Calculated properties

Formula & Symmetry & Functional & Frequency of the lowest Γ-point optical mode (negative values denote imaginary frequencies) [1/cm] \\
\hline
MgYAu2Zn2 & P-3m1 & PET-OMat-S (machine-learned potential) & 58.81 \\